{"compound": "Ca2ZnN2", "space_group": "I4/mmm", "method": "r²SCAN, of the electrons alone, at long wavelengths", "birefringence magnitude": 0.401, "index of refraction (n)": 2.395}
{"compound": "AgCd₂AlS₄", "space_group": "I-42m", "method": "r²SCANh, of the electrons alone, at long wavelengths", "birefringence magnitude": 0.035, "index of refraction (n)": 2.250}
{"compound": "Ba4Ti3O10", "space_group": "Fmm2", "method": "r²SCAN, of the electrons alone, at long wavelengths", "birefringence magnitude": 0.061, "index of refraction (n)": 2.229}
{"compound": "ZnNiSi₂O₆", "space_group": "C2/c", "method": "HSE06, on the structure from r²SCAN+U, of the electrons alone, at long wavelengths", "birefringence magnitude": 0.043, "index of refraction (n)": 1.745}